When the reaction Hf(NMe2)4 → Hf(NMe2)3* + NMe2* (Hf(NMe2)4 = tetrakis(dimethylamido)hafnium) at a full inhibitor layer of CF3C2H4SH (bound by CF3C2H4SH → C3H4SF3* + ½ H2; 6.1 per nm²) on clean W(110) (1.48 nm² supercell, gas pressure 10 Pa) is calculated with transition-state theory on r2SCAN+rVV10 (remark: not checked against measurements; a surface atom is drawn up, over an unknown barrier; from a constrained structure, not a true saddle; the final products' energy is unknown; with estimated vibrations), the log10(r_net / s⁻¹) per site at 150 °C, competing reactions neglected is -110.4, the log10(r_net / s⁻¹) per site at 250 °C, competing reactions neglected is -90.6 and the log10(r_net / s⁻¹) per site at 350 °C, competing reactions neglected is -77.2.
We ran transition-state theory on rev-vdW-DF2//r2SCAN+rVV10 on Mo(CO)6 adsorbed on a full inhibitor layer of N,N-dimethylaniline (bound by PhNMe2 → C8H10N* + ½ H2; 2.2 per nm²), less one molecule per cell, on TiN (100), bare (slab cell with a surface area of 1.78 nm²) (remark: not checked against measurements; its electronic state is in doubt; with estimated vibrations) and found that its activation energy of non-dissociative desorption at 250 °C (Arrhenius) is 1.17 eV, its log10 of the first-order rate constant for molecular desorption in s⁻¹ at 150 °C is 5.0, its log10 of the first-order rate constant for molecular desorption in s⁻¹ at 250 °C is 7.6 and its log10 of the first-order rate constant for molecular desorption in s⁻¹ at 350 °C is 9.4.
We ran transition-state theory on HSE06-D3(BJ)//r2SCAN+rVV10 on the reaction O-H* + MoO2Cl2 → O-MoO2Cl* + HCl at a full inhibitor layer of (dimethylamino)dimethyl(octyl)silane (bound by SiMe2(nOct)(NMe2) + H* → SiC10H23* + C2H7N; 2.8 per nm²) on amorphous SiO2 with 4.1 OH/nm² (1.45 nm² supercell, gas pressure 10 Pa) (remark: not checked against measurements; an unconfirmed saddle; one patch of a glass that a learned potential made; the slab has a lower form; with estimated vibrations) and found that its activation energy for reaction out of the adsorbed state from the Arrhenius equation at 400 °C is 2.23 eV, its log10 of the first-order rate constant for reaction of the adsorbed species, in s⁻¹, at 400 °C is -4.3, its decadic logarithm of the reverse reaction rate constant, k in s⁻¹, at 400 °C is 9.4 and its log10 of the reaction probability at 400 °C is -15.9.
We ran r2SCAN+rVV10 on the reaction [C4H9S]* + SiH2(NEt2)2 → NEt2* + [C4H9S]SiH2(NEt2) (SiH2(NEt2)2 = bis(diethylamino)silane) at a full inhibitor layer of butanethiol (bound by BuSH → C4H9S* + ½ H2; 6.1 per nm²), less one molecule per cell, on clean Cu(111) (slab cell with a surface area of 1.48 nm²) (remark: not checked against measurements; from a constrained structure, not a true saddle) and found that its energy of the transition state with respect to the separated reactants is 3.02 eV and its activation barrier from the adsorbed state is 3.70 eV.
When the reaction O-[C3H9Si]* + InCp → O-In* + [C3H9Si]C5H5 (InCp = (cyclopentadienyl)indium) at a full inhibitor layer of (dimethylamino)trimethylsilane (bound by SiMe3(NMe2) + H* → SiC3H9* + C2H7N; 2.7 per nm²) on amorphous Al2O3 with 7.2 OH per nm² (1.11 nm² cell) is calculated with optB88-vdW//r2SCAN+rVV10 (remark: not checked against measurements; one patch of a glass that a learned potential made; the slab has a lower form), the reaction energy from the separated reactants to the adsorbed products is 0.86 eV and the ΔE_rxn (separated reactants → separated products) is 1.78 eV.
We ran rev-vdW-DF2//r2SCAN+rVV10 on the reaction HfCp2Me2 → C12H15Hf* + H* (by C-H scission; HfCp2Me2 = bis(cyclopentadienyl)dimethylhafnium) at a full inhibitor layer of butanethiol (bound by BuSH → C4H9S* + ½ H2; 5.7 per nm²), less one molecule per cell, on clean Ru(0001) (slab cell with a surface area of 1.57 nm²) (remark: not checked against measurements; an unconfirmed saddle; the inhibitors move aside, over an unknown barrier) and found that its energy of the transition state with respect to the separated reactants is 1.54 eV, its activation barrier from the adsorbed state is 2.15 eV and its change in transition-state energy on inhibition, inhibited minus uninhibited, most favourable site on each surface is 2.57 eV.
We ran r2SCAN+rVV10 on bis(ethylcyclopentadienyl)ruthenium adsorbed on a full inhibitor layer of bis(dimethylamino)dimethylsilane (bound by SiMe2(NMe2)2 + H* → SiC4H12N* + C2H7N; 1.9 per nm²) on non-crystalline RuO2 skin on Ru(0001) carrying 3.8 OH groups per nm² (native oxide of ruthenium, modelled) (slab cell with a surface area of 1.57 nm²) (remark: one patch of a glass that a learned potential made) and found that its shortest hydrogen–oxygen distance, from the molecule to the surface is 2.35 angstrom, its precursor Ru height above the top non-hydrogen atom of the undisturbed layer is 1.9 angstrom and its q_Bader of the adsorbed molecule is 0.06 e.
When (cyclopentadienyl)tris(dimethylamido)hafnium adsorbed on a full inhibitor layer of 1-octanethiol (bound by OctSH + OH* → C8H17S* + H2O; 4.2 per nm²), less one molecule per cell, on amorphous HfO2 with 6.7 OH per nm² (1.19 nm² cell) is calculated with transition-state theory on rev-vdW-DF2//r2SCAN+rVV10 (remark: not checked against measurements; one patch of a glass that a learned potential made; with estimated vibrations), the activation energy of non-dissociative desorption at 250 °C (Arrhenius) is 0.66 eV, the log10 of the first-order rate constant for molecular desorption in s⁻¹ at 150 °C is 11.2 and the log10 of the first-order rate constant for molecular desorption in s⁻¹ at 250 °C is 12.7.
When the reaction Ru(cymene)(chd) → C16H21Ru* + H* (by C-H scission; Ru(cymene)(chd) = (1,3-cyclohexadiene)(p-cymene)ruthenium) on clean Mo(110) (slab cell with a surface area of 1.12 nm²) is calculated with rev-vdW-DF2//r2SCAN+rVV10 (remark: not checked against measurements), the reaction energy from the separated reactants to the adsorbed products is -3.46 eV.
We ran r2SCAN+rVV10 on Mo(CO)6 adsorbed on Si0.5Ge0.5(100) with Si–Ge dimers each carrying OH on the Si and H on the Ge, the OH alternating sides along the row (slab cell with a surface area of 1.22 nm²) (remark: one random arrangement of the alloy) and found that its shortest oxygen–hydrogen distance, from the molecule to the surface is 2.26 angstrom.
We ran transition-state theory on ωB97M-V//r2SCAN+rVV10 on H2 adsorbed on AlN(0001), with NH2 on three in four of the top Al atoms and NH3 on the rest, carrying the product of N-H* + MoOF4 → N-MoOF3* + HF (1.00 nm² cell, gas at 10 Pa) (remark: not checked against measurements; the polar slab has an unscreened field; the precursor's own reaction is doubtful; the reference surface relaxed to a lower form) and found that its log10 θ_eq of the intact molecule at 250 °C, neglecting reactions is -7.7.
When the reaction O-[C6H11]* + Ru(EtCp)2 → O-Ru(EtCp)* + [C6H11]EtCp* (Ru(EtCp)2 = bis(ethylcyclopentadienyl)ruthenium) at a full inhibitor layer of 3-hexyne (bound by hexyne + H* → C6H11*; 2.8 per nm²), less one molecule per cell, on OH-terminated wz-CoO(0001), 5.7 bridge-bonded OH per nm², a model for cobalt's native oxide (1.40 nm² supercell, gas pressure 10 Pa) is calculated with transition-state theory on HSE06-D3(BJ)//r2SCAN+rVV10 (remark: not checked against measurements; a higher saddle may lie on the way; an unconfirmed saddle; with estimated vibrations), the log10 of the first-order rate constant for reaction of the adsorbed species, in s⁻¹, at 250 °C is -22.9.
We ran transition-state theory on HSE06-D3(BJ)//r2SCAN+rVV10 on tricarbonyl(2,3-dimethylbutadiene)ruthenium adsorbed on a-Si3N4 surface at coverages of 4.3 nm⁻² for F and 4.3 nm⁻² for NH (1.16 nm² supercell, gas pressure 10 Pa) (remark: not checked against measurements; one patch of a glass that a learned potential made; the slab has a lower form) and found that its log10 θ_eq of the intact molecule at 250 °C, neglecting reactions is -6.1.
When MoCl5 adsorbed on a full inhibitor layer of butylphosphonic acid (bound by BuPO3H2 → PC4H10O3* + ½ H2; 5.2 per nm²) on bare cubic TaN(100), distorted (slab cell with a surface area of 1.54 nm²) is calculated with transition-state theory on optB88-vdW//r2SCAN+rVV10 (remark: not checked against measurements; each molecule is taken to wait as the bound ion; its electronic state is in doubt; the adsorbed precursor is ionized, so this holds only at about one per cell; the ideal slab's distortion is peculiar to this cell; with estimated vibrations), the activation energy of non-dissociative desorption at 400 °C (Arrhenius) is 1.85 eV, the log10 of the first-order rate constant for molecular desorption in s⁻¹ at 250 °C is -1.1, the log10 of the first-order rate constant for molecular desorption in s⁻¹ at 400 °C is 3.0 and the log10 of the first-order rate constant for molecular desorption in s⁻¹ at 550 °C is 5.5.
We ran transition-state theory on optB88-vdW//r2SCAN+rVV10 on the reaction Cl* + Si3H8 → SiH3* + SiH2(SiH3)Cl on Cl-capped silicon (100)-(2×1) surface, one Cl on each atom of the dimers (1.18 nm² supercell, gas pressure 10 Pa) (remark: r2SCAN+rVV10 missed its lab check on sticking probabilities; a higher saddle may lie on the way; a lower path may exist; other bonds change too; the saddle covers only part of the step) and found that its log10 of the first-order rate constant for reaction of the adsorbed species, in s⁻¹, at 250 °C is -5.2.